crystal, system, theory, remark, result
low-density non-crystalline InGaZnO4 (mass density 4.75 g/cm³), "O atom (bonded to 4 Zn; 3.78 Å from the defect) at interstitial H (charge +1; as a hydroxyl; nearest metals In at 2.6 Å, In at 2.7 Å, Zn at 3.0 Å, Zn at 3.6 Å and Zn at 3.8 Å)", LAK on r2SCAN geometries, such values missed their lab check; a learned potential made the glass, ¹⁷O quadrupole coupling constant (C_Q) 1.71 MHz
α-cristobalite SiO2(101) with 4.9 Q³ silanols/nm², "C atom (in C7H11HfN; bonded to H, 2 C and Hf; one of 5 alike) of the adsorbed product of the step O-Hf(C5H5)(NMe2)2* + H → O-Hf(C5H5)(NMe2)* + HNMe2 (earlier: HfCp(NMe2)3 binds at O-H and loses NMe2 as HNMe2), surface coverage 0.61 nm⁻²", PBEsol ΔSCF on r2SCAN+rVV10 geometries, "its lab check passed, but had no case like this; the product may have lower forms", "E_B(C 1s) (adsorbate-free surface E_vac = 0, calibrated to one experimental line) 289.69 eV"